Computed values

Task: estimate the LAK on r2SCAN geometries result for a Zn atom (with a share of the trapped electrons; neighbours O at 1.97, 2.17 and 2.19 Å; nearest metal Zn at 2.43 Å; 3.58 Å from the defect) at interstitial H (charge -1; as a hydroxyl; nearest metals Zn at 2.6 Å, In at 2.8 Å, Ga at 2.9 Å, Ga at 2.9 Å and In at 3.1 Å) in low-density amorphous structure of InGaZnO₄ at 5.53 grams per cubic centimetre (remark: such values missed their lab check; a learned potential made the glass; it may ionize in a larger cell; metals trap two of the electrons, and in HSE06 such forms are almost never as stable as charge +1).
Answer: ⁶⁷Zn quadrupole coupling constant (C_Q) -28.0 MHz and electric-field-gradient (EFG) asymmetry η 0.22

Q: What does HSE06 on r2SCAN geometries give for a Zn atom (bonded to 4 O; 3.32 Å from the defect) at interstitial H (charge -1; as H on metal; nearest metals Zn at 1.7 Å, In at 2.0 Å, Ga at 2.7 Å, In at 3.2 Å and In at 3.3 Å) in amorphous indium gallium zinc oxide with an atomic ratio of In:Ga:Zn = 2:1:1 (remark: such values missed their lab check; a learned potential made the glass; usually not the lowest form at this charge)?
A: The ⁶⁷Zn quadrupole coupling constant (C_Q) is 24.2 MHz.

Task: estimate the r2SCAN result for a Zn atom (bonded to 4 O; 3.85 Å from the defect) at an O vacancy holding two H (charge +2; as one H on metal and a hydroxyl; the missing O was bonded to 1 In and 3 Zn; nearest metals Zn at 2.0 Å, Zn at 2.0 Å, In at 2.1 Å, Zn at 2.4 Å and Zn at 3.6 Å) in amorphous indium gallium zinc oxide with an atomic ratio of In:Ga:Zn = 1:1:2 (remark: such values missed their lab check; a learned potential made the glass).
Answer: ⁶⁷Zn quadrupole coupling constant (C_Q) 25.4 MHz and electric-field-gradient (EFG) asymmetry η 0.67

Task: estimate the LAK on r2SCAN geometries result for a Zn atom (bonded to 3 O and 1 H; to 4 O without the defect; 1.72 Å from the defect) at an O vacancy holding one H (charge +1; as H on metal; the missing O was bonded to 1 In and 3 Zn; nearest metals Zn at 2.0 Å, Zn at 2.0 Å, In at 2.4 Å, Zn at 2.4 Å and Zn at 3.2 Å) in indium zinc oxide (amorphous, 1 In per 3 Zn) (remark: such values missed their lab check; a learned potential made the glass).
Answer: ⁶⁷Zn quadrupole coupling constant (C_Q) 16.5 MHz